First-principles data

SrTm2Fe6As6 (Immm) | PBE | average volume per atom 16.2 A^3/atom
TaNbO5 (P21/m), at 4 GPa | PBEsol | unit-cell parameter a 3.879 Å | length of lattice vector b 3.805 Å | unit-cell parameter c 12.86 Å | theoretical density 6.193 g/cm^3 | avg. NN distance rNN 1.877 Å | d_min(Nb–first shell) 1.795 Å